{"formula": "CaLaIn4", "sg": "No. 44", "case": "-3% uniaxial strain along [100], other dimensions held", "xc": "rVV10", "DOS near EF (about ±0.2 eV) [states/eV per atom]": 0.558}
{"formula": "In3Te4", "sg": "No. 166", "case": "-1% biaxial strain in the (0001) plane", "xc": "r2SCAN+D3(BJ)", "DOS near EF (about ±0.2 eV) [states/eV per atom]": 0.199, "ΔE vs. the undeformed cell [meV/atom]": 1.526, "average in-plane normal stress (+ tensile, − compressive) [GPa]": -0.880}
{"formula": "In2GaBi3", "sg": "No. 119", "case": "on the lattice of In2GaSb3", "xc": "LDA", "DOS near EF (about ±0.2 eV) [states/eV per atom]": 0.066}
{"formula": "ZrCuGa", "sg": "No. 216", "xc": "LDA", "DOS near EF (about ±0.2 eV) [states/eV per atom]": 0.069}